| formula | symmetry | system | theory | computed width of the largest electronic gap close to EF [eV] | computed gap between the highest occupied and lowest unoccupied levels [eV] |
|---|---|---|---|---|---|
| NbNa3S2Se2 | Fmm2, orthorhombic | Bi_Se, 1/8 substitution | r2SCAN meta-GGA | 0.612 | 0.382 |